{"compound": "bare α-Al2O3(0001)", "system": "surface Al atom (bonded to 3 O, and to Cl of the adsorbate; 0.7 Å above the adsorbate-free surface's top heavy atom) beside intact adsorbed MoOCl4, coverage 0.73 per nm²", "method": "PBEsol ΔSCF on r2SCAN+rVV10 geometries", "remark": "its lab check passed, but had no case like this; partly dissociated, with a bond stretched by over 18%; its calibration, in a metal, may not carry over; a bond of the surface opens", "core-level Al 2p3/2 binding energy (from the vacuum level of the adsorbate-free surface, calibrated to one measured line) [eV]": 79.07}
{"compound": "bare NiAl(110)", "system": "surface Al atom (bonded to 6 Ni and 2 Al, and to F of the adsorbate; 0.2 Å above the adsorbate-free surface's top heavy atom; one of 2 alike) beside intact adsorbed SiF4, coverage 1.08 per nm²", "method": "RPBE ΔSCF on r2SCAN+rVV10 geometries", "remark": "its lab check passed, but had no case like this; partly dissociated, with a bond stretched by over 18%; its calibration, in a metal, may not carry over", "core-level Al 2p3/2 binding energy (from the Fermi level, calibrated to one measured line) [eV]": 73.07}
{"compound": "bare RuAl(110)", "system": "surface Al atom (bonded to 6 Ru and 4 Al, and to Cl of the adsorbate; level with the adsorbate-free surface's top heavy atom) beside reacted SiH2Cl2 (split into ClSi (on Ru), 2 × H (on Ru) and Cl (on Al and Ru)), coverage 1.00 per nm²", "method": "PBEsol ΔSCF on r2SCAN+rVV10 geometries", "remark": "its lab check passed, but had no case like this; its calibration, in a metal, may not carry over; other products may be lower", "core-level Al 2p3/2 binding energy (from the Fermi level, calibrated to one measured line) [eV]": 72.64}
{"compound": "AlN(0001), with NH2 on three in four of the top Al atoms and NH3 on the rest", "system": "Al atom (bonded to 3 C, and to N of the surface) of intact adsorbed AlMe3, coverage 1.00 per nm²", "method": "HSE06 ΔSCF on r2SCAN+rVV10 geometries", "remark": "its lab check passed, but had no case like this; the slab has an unscreened polarization field; the slab's own field lowers the top's lines by roughly 0.55 eV against the substrate's; its calibration, in a metal, may not carry over", "core-level Al 2p3/2 binding energy (from the vacuum level of the adsorbate-free surface, calibrated to one measured line) [eV]": 76.21}